First-principles data

crystal	symmetry	system	functional	remark	result
AuAlO2	Pna21	-	r2SCAN+D3(BJ)	doubtful: it includes the strain energy of another functional's geometry	formation energy -1.91 eV per atom
RbIn₂IBr₂	I4/mmm	-	DFT (LDA)	-	volume 37.0 Å³ per atom
AuAgSn₄	P2/m	-	DFT-PBEsol	-	volume 24.8 Å³ per atom
Li₂Ta₂SeS₃	P3m1	-1.5% [11̄00] uniaxial strain	DFT-r2SCAN	-	static dielectric constant 14.2